DFT results

TiCr2 (space group Fd-3m), Mn substituting for Cr (Mn_Cr), 1 out of 16 / HSE06 / electronic density of states near the Fermi level (within about 0.4 eV): 0.385 states/eV per atom